compound & symmetry & system & theory & magnetic moment [Bohr magnetons per atom] \\
\hline
PtCoSr2O6 & - & (100) thin film, ~8 Å thick & PBEsol & 0.3 \\
HgZnPd12Fe2 & I4/mmm & - & r²SCAN & 0.6 \\
MnAlSi & P4/nmm & - & optB86b-vdW+SOC & 0.5 \\
(100) SnNi5 surface & Cmmm & d_slab = 7.3 Å & BEEF-vdW & 0.2 \\
CoCu2Al & C2/m & (010) surface, 4.0 Å film & r²SCAN & 0.5 \\
(110) GaCoMn surface & I4mm & d_slab = 8.3 Å & PBEsol & 1.3 \\
InAl7Pd2Ce & Cm & - & PBEsol & 0.1 \\
(001) NbVO4 surface & I4_1/a & d_slab = 7.6 Å & r²SCAN & 0.3 \\
MnRuSe2 & P-4m2 & sheet, 2 layers & rVV10 & 0.5 \\
(001) CrLaF6 surface & Fm-3m & d_slab = 4.2 Å & r²SCAN+SOC & 0.4 \\
ZnIrMnTi & F-43m & - & r²SCAN & 0.9 \\
Fe2BiLaO6 & R32 & - & r²SCAN & 1.0 \\